First-principles data

Formula	Symmetry	Case	Method	Result
Fe13Ge3	No. 221	bismuth atom occupying a germanium lattice site, 1 out of 6	MACE-MPA-0 (machine-learned potential)	substitutional energy 2.7 eV
Ni3MnMg2(10-10)	No. 194	slab thickness = 12.7 Å	PBEsol	surface formation energy 1.7 J m-2
Al4Ga3InP8	No. 160	neutral antisite gallium on the aluminum sublattice (site 1 of 4), 48-atom supercell, referenced to the pure elements	SevenNet-0+D3(BJ) (machine-learned potential)	E_form 0.4 eV
Ga4SrBaO8	No. 44	neutral gallium-site vacancy, 28-atom simulation cell	HSE06	calculated widest gap in the density of states around E_F 2.448 eV; calculated energy gap between occupied and unoccupied states 1.201 eV; net magnetic moment of the simulation cell (spin only) 3 μB; maximum spin magnetic moment on a single atom 0.762 μB